bond-breaking step that turns adsorbed TiI4 into adsorbed TiI3 plus iodine adatom on N/Ti-terminated TiN(100)
functional: harmonic transition-state theory on r²SCAN+rVV10//rev-vdW-DF2
remark: the same calculation in rev-vdW-DF2 missed its lab check on barriers; DFT didn't follow the whole path
log10 of the backward rate constant in s⁻¹ (300 °C, per site at unit coverages): -0.5
log10 of the reaction probability per collision from the gas (300 °C): 0.0

acac* + H₂O₂* → Hacac* + OOH* on Rh(111), Hacac: acetylacetone (enol), acac: acetylacetonate
functional: harmonic transition-state theory on rev-vdW-DF2
remark: this method missed its lab check on barriers; a bond is so stretched that an adsorbate may be little more than its pieces; the path may rise further; only an estimate, as no saddle converged
log10 of the backward rate constant in s⁻¹ (300 °C, per site at unit coverages): 11.3

CH₂CCH₂* dissociation to CH₂CCH* + H* at the (111) surface of copper
functional: harmonic transition-state theory on RPBE//rev-vdW-DF2
log10 of the backward rate constant in s⁻¹ (300 °C, per site at unit coverages): 5.0
log10 of the reaction probability per collision from the gas (300 °C): -15.9

the reaction MoH2* → MoH* + H* on Si-terminated hexagonal MoSi2(10-11)
functional: harmonic transition-state theory on r²SCAN+rVV10//rev-vdW-DF2
remark: the same calculation in rev-vdW-DF2 missed its lab check on barriers; the barrier may be far too high, as the path may not begin at the reactant's lowest pose
log10 of the backward rate constant in s⁻¹ (300 °C, per site at unit coverages): 9.1

the reaction MoBr4* → MoBr3* + Br* on Mo(110) precovered with 5.3 Br per nm², 1.12 nm² cell
functional: harmonic transition-state theory on rev-vdW-DF2
remark: this method missed its lab check on clean surfaces' barriers; the layer rearranges into a higher form than its reference, and a lower one may exist; the barrier may be too high, as the path starts above the reactants' lowest state; no saddle, and the path may rise further
log10 of the backward rate constant in s⁻¹ (300 °C, per site at unit coverages): 2.4

the reaction B2* → 2 B* on Al/Ni-terminated NiAl(110)
functional: harmonic transition-state theory on RPBE//rev-vdW-DF2
remark: the saddle has no imaginary mode on a rigid slab; the surface itself rearranges
log10 of the backward rate constant in s⁻¹ (300 °C, per site at unit coverages): 5.1

the reaction NbCp(CO)* → Nb(Cp)* + CO* on Si-terminated NbSi2(10-12)
functional: harmonic transition-state theory on rev-vdW-DF2
remark: this method missed its lab check on barriers; no saddle, as the path falls straight to the products
log10 of the backward rate constant in s⁻¹ (300 °C, per site at unit coverages): 7.7

CCN(ads) → CN(ads) + C(ads) on θ-CuAl₂(001) with Al termination
functional: harmonic transition-state theory on RPBE//rev-vdW-DF2
remark: the surface itself rearranges; a lower minimum than the products' lies just after the saddle
log10 of the backward rate constant in s⁻¹ (300 °C, per site at unit coverages): 1.7

the reaction Co(CH3N(CH3)CH2CHN(CH3)CH3)* → Co* + CH3N(CH3)CH2CHN(CH3)CH3* on Al/Co-terminated CoAl(110)
functional: harmonic transition-state theory on RPBE//rev-vdW-DF2
remark: may include the slab's own magnetism; the program warned about an electronic state
log10 of the backward rate constant in s⁻¹ (300 °C, per site at unit coverages): 2.5

Ni(PF₃)₃* → Ni(PF₃)₂* + PF₃* on Ni-terminated δ-Ni₂Si(100) (b < a < c)
functional: harmonic transition-state theory on r²SCAN+rVV10//rev-vdW-DF2
remark: the same calculation in rev-vdW-DF2 missed its lab check on barriers; a reactant or product has no intact minimum
log10 of the backward rate constant in s⁻¹ (300 °C, per site at unit coverages): 5.9

splitting of chemisorbed CH₂N into adsorbed HCN and a hydrogen adatom on Al-terminated Al₃Ta(110)
functional: harmonic transition-state theory on rev-vdW-DF2
remark: this method missed its lab check on barriers; a lower minimum than the products' lies just after the saddle
log10 of the backward rate constant in s⁻¹ (300 °C, per site at unit coverages): 8.2

the reaction TaCl4* → TaCl3* + Cl* on Si-terminated TaSi2(10-12)
functional: harmonic transition-state theory on optB88-vdW//rev-vdW-DF2
remark: the same calculation in rev-vdW-DF2 missed its lab check on barriers; the surface itself rearranges
log10 of the backward rate constant in s⁻¹ (300 °C, per site at unit coverages): 6.0

transformation of surface-bound Mo(NH)Cl₃ into surface-bound Mo(HCl)NCl₂ on the Mo/N-terminated (001) facet of β-phase Mo₂N
functional: harmonic transition-state theory on rev-vdW-DF2
remark: this method missed its lab check on barriers; a bond is so stretched that an adsorbate may be little more than its pieces; no saddle was found on the path
log10 of the backward rate constant in s⁻¹ (300 °C): 12.6

the reaction SiBr3Cl* → SiBr2Cl* + Br* on Si/Ti-terminated C54-TiSi2(131) (axes a < b < c)
functional: harmonic transition-state theory on rev-vdW-DF2
remark: this method missed its lab check on barriers; it probably has a faster way to split; no saddle, as the path falls straight to the products; a reactant or product has no intact minimum
log10 of the backward rate constant in s⁻¹ (300 °C, per site at unit coverages): -10.3

hydrogen loss from adsorbed SiH₄ (SiH₄* → SiH₃* + H*) on the Ni/Si-terminated NiSi(010) slab with bulk axes b < a < c
functional: harmonic transition-state theory on rev-vdW-DF2
remark: this method missed its lab check on barriers; a pose with a barely broken bond is lower
log10 of the backward rate constant in s⁻¹ (300 °C, per site at unit coverages): 7.4

the reaction Al(CH3)3Br* → Al(CH3)2Br* + CH3* on Al/Sc-terminated Al3Sc(111)
functional: harmonic transition-state theory on rev-vdW-DF2
remark: this method missed its lab check on barriers; an earlier saddle may be higher
log10 of the backward rate constant in s⁻¹ (300 °C, per site at unit coverages): 5.7

reaction HCl* + O* → OH* + Cl* on Al-terminated γ-TiAl(110)
functional: harmonic transition-state theory on RPBE//rev-vdW-DF2
remark: a lower minimum than the products' lies just after the saddle
log10 of the backward rate constant in s⁻¹ (300 °C, per site at unit coverages): 8.8

dissociation of SiClN(C(CH₃)(NCH₃))(CH₃)* into Me-amd* and SiCl* on the Si-terminated (011) surface of MnP-type RhSi (axes b < a < c), Me-amd: N,N'-dimethylacetamidinate
functional: harmonic transition-state theory on RPBE//rev-vdW-DF2
remark: a lower minimum than the products' lies just after the saddle
log10 of the backward rate constant in s⁻¹ (300 °C, per site at unit coverages): 7.1

the reaction CH3* → CH2* + H* on Ir(111) precovered with 7.8 CH3 per nm², 1.03 nm² cell
functional: harmonic transition-state theory on optB88-vdW//rev-vdW-DF2
remark: the same calculation in rev-vdW-DF2 missed its lab check on clean surfaces' barriers; the layer rearranges into a higher form than its reference, and a lower one may exist; an adsorbed state may be short-lived
log10 of the backward rate constant in s⁻¹ (300 °C, per site at unit coverages): 10.6

surface reaction SiI₃CH₂CHCH₂_ads → SiI₂CH₂CHCH₂_ads + I_ads on CoSi(100), Co/Si termination
functional: harmonic transition-state theory on optB88-vdW//rev-vdW-DF2
remark: the same calculation in rev-vdW-DF2 missed its lab check on barriers; a pose with a barely broken bond is lower
log10 of the backward rate constant in s⁻¹ (300 °C, per site at unit coverages): -2.4

*Ru(CO)₅ + *O → *Ru(CO)₄ + *CO₂ on Ru(0001)
functional: harmonic transition-state theory on rev-vdW-DF2
remark: this method missed its lab check on barriers; only an estimate, as no saddle converged; a reactant or product has no intact minimum
log10 of the backward rate constant in s⁻¹ (300 °C, per site at unit coverages): 2.4

elementary step NH₃(ads) + F(ads) → NH₂(ads) + HF(ads) on the Si-terminated (111) surface of NiSi₂
functional: harmonic transition-state theory on RPBE//rev-vdW-DF2
remark: a lower minimum than the products' lies just after the saddle; no saddle was found on the path
log10 of the backward rate constant in s⁻¹ (300 °C, per site at unit coverages): 13.0

reaction CN* → C* + N* on Si-terminated TiSi(210) (axes b < c < a)
functional: harmonic transition-state theory on rev-vdW-DF2
remark: this method missed its lab check on barriers; the surface itself rearranges
log10 of the backward rate constant in s⁻¹ (300 °C, per site at unit coverages): -1.5

SiHI₃* ⟶ SiI₃* + H* at the Si-terminated (011) facet of IrSi (lattice constants b < a < c)
functional: harmonic transition-state theory on optB88-vdW//rev-vdW-DF2
remark: the same calculation in rev-vdW-DF2 missed its lab check on barriers; the path may rise further; it probably has a faster way to split; only an estimate, as no saddle converged; a reactant or product has no intact minimum; further bonds break past the saddle
log10 of the backward rate constant in s⁻¹ (300 °C, per site at unit coverages): 0.4

the reaction CH3CHCH* → CH3CCH* + H* on Al-terminated RuAl(100)
functional: harmonic transition-state theory on r²SCAN+rVV10//rev-vdW-DF2
remark: the same calculation in rev-vdW-DF2 missed its lab check on barriers; the program warned about an electronic state
log10 of the backward rate constant in s⁻¹ (300 °C, per site at unit coverages): 8.1

SiH₃Cl* ⟶ SiH₃* + Cl* at the Si-terminated (011) facet of PtSi (lattice constants b < a < c)
functional: harmonic transition-state theory on RPBE//rev-vdW-DF2
log10 of the backward rate constant in s⁻¹ (300 °C, per site at unit coverages): -5.9
log10 of the reaction probability per collision from the gas (300 °C): -11.2

SiClF₃(ads) → SiClF₂(ads) + F(ads) on Si-terminated tetragonal WSi₂(112)
functional: harmonic transition-state theory on RPBE//rev-vdW-DF2
log10 of the backward rate constant in s⁻¹ (300 °C, per site at unit coverages): -4.8
log10 of the reaction probability per collision from the gas (300 °C): -13.0

elementary step NH₃(ads) + Cl(ads) → NH₂(ads) + HCl(ads) on the Si-terminated (111) surface of CoSi₂
functional: harmonic transition-state theory on RPBE//rev-vdW-DF2
log10 of the backward rate constant in s⁻¹ (300 °C, per site at unit coverages): 9.7

the reaction Al(C2H5)2Br* → Al(C2H5)2* + Br* on Al-terminated Al3Ti(110)
functional: harmonic transition-state theory on optB88-vdW//rev-vdW-DF2
remark: the same calculation in rev-vdW-DF2 missed its lab check on barriers; only an estimate, as no saddle converged; a reactant or product has no intact minimum
log10 of the backward rate constant in s⁻¹ (300 °C, per site at unit coverages): 11.7

step HF* + O* → OH* + F* on the (0001) facet of Co
functional: harmonic transition-state theory on r²SCAN+rVV10//rev-vdW-DF2
remark: the same calculation in rev-vdW-DF2 missed its lab check on barriers
log10 of the backward rate constant in s⁻¹ (300 °C, per site at unit coverages): 4.6